DFT results

formula & space group & case & method & remark & density of electronic states g(E) within roughly 0.4 eV on either side of the Fermi level [states/eV per atom] \\
\hline
ordered Ta$_{0.2}$Nb$_{0.8}$N & P-6m2 & N-site C (site 3 of 3), 20% C & DFT-r2SCAN & - & 0.305 \\
L12 ScPt$_{3}$ & - & - & DFT (LDA) & - & 0.607 \\
Ni3Sn-type Sc$_{3}$In & - & neutral H at an interstitial site, 24-atom cell & DFT (LDA) & doubtful & 1.392 \\
PtAgCuIn & Pmmm & - & vdW-DF-cx & - & 0.356 \\